First-principles data

ZrTiNi2Cu2Al2 [No. 115], (1 0 1) facet, ZrTi-terminated, with Ni beneath and, on the other side, Cu-terminated, with Cu and 2 Al beneath by r2SCAN meta-GGA -> γ_avg 2.11 J/m^2, directionally averaged mean tensile surface stress f 3.3 N/m
GaSiPS [No. 156] by r²SCAN+rVV10 -> geometric thickness of one layer (without vdW radii) 4.45 Å, lattice strain on going from bulk to free-standing monolayer 0.0 %, interlayer spacing in the crystal 7.76 Å, shortest interlayer contact 3.89 Å
Pr(SO4)Cl [No. 14], (0 1 0) facet, terminated by O (out of SO2), with Cl, SO (out of SO2), O, O, Pr, Pr, O, O and SO2 beneath by r2SCAN meta-GGA (remark: 4f levels left out) -> occupied surface-state level above the bulk VBM 0.79 eV, mean tensile surface stress (τ_11 + τ_22)/2 1.4 N/m
La3CoWO6S3 [No. 176], point defect N_O, growth conditions most conducive to defect formation by r²SCAN with HSE06 band edges (remark: further charges may be stable) -> defect formation enthalpy with the Fermi energy at midgap 1.60 eV
MgZn3S4 [I-42m], V on Mg's site by HSE06 hybrid DFT -> donor level (+1/0) above E_v 1.93 eV, donor level (+1/0) below E_c 1.68 eV
calcium tungsten oxide [No. 141], (1 0 0) facet, O-terminated, with CaWO2 beneath by r2SCAN meta-GGA -> occupied surface-state level above the bulk VBM 0.30 eV, mean tensile surface stress (τ_11 + τ_22)/2 0.8 N/m
Y3InC [No. 221], (1 1 1) facet, C-terminated, with Y3In beneath by r2SCAN meta-GGA -> E_vac − E_F 3.17 eV
AgIn2AsS2 [I-4m2] by r²SCAN+rVV10 -> minimum In–S interatomic distance 2.51 Å, minimum Ag–S interatomic distance 2.54 Å, minimum In–As interatomic distance 2.60 Å
GaMo4Se8 [F-43m], neutral Mo vacancy, Mo-rich by r2SCAN meta-GGA -> formation energy of the unrelaxed defect 2.64 eV, change in total magnetization 0.0 Bohr magnetons
purpurite (manganic phosphate), (1 0 1) facet, terminated by 2 O, with O beneath by r²SCAN+U -> occupied surface-state level above the bulk VBM 0.23 eV, bulk CBM minus lowest unoccupied surface-state energy 0.62 eV, mean tensile surface stress (τ_11 + τ_22)/2 0.4 N/m
BeSnAsP [No. 24], point defect C_P, growth conditions most conducive to defect formation by r²SCAN with HSE06 band edges -> defect formation enthalpy with the Fermi energy at midgap 2.18 eV
Al2Te5 [No. 12] by r²SCAN+rVV10 -> exfoliation energy 16.7 meV/Å², exfoliation energy 79 meV/atom, monolayer IP 5.16 eV
ordered Cd0.125Zn0.875Se [No. 216], point defect Va_Se, on the 16e position, fractional coordinates 0.87, 0.87, 0.87 by HSE06 hybrid DFT (remark: further charges may be stable) -> transition level (+2/0) above E_v 1.14 eV, transition level (+2/0) below E_c 1.07 eV
K3ErSi3O8(OH)2 [No. 62], point defect Zr_Er by HSE06 hybrid DFT (remark: further charges may be stable; 4f levels left out) -> donor level (+1/0) above E_v 5.89 eV, donor level (+1/0) below E_c 0.64 eV
CsBiF6 [R-3], Zr on Bi's site, in the growth that favours it most by r²SCAN with HSE06 band edges -> formation energy at the VBM for charge state +1 0.58 eV, formation energy at the VBM for charge state 0 1.95 eV, formation energy at the VBM for charge state -1 4.73 eV
K2PdP2 [No. 63], (1 1 0) facet, K-terminated, with P beneath by r²SCAN+rVV10 -> outward shift δz of outer K atoms with respect to mid-slab -0.17 Å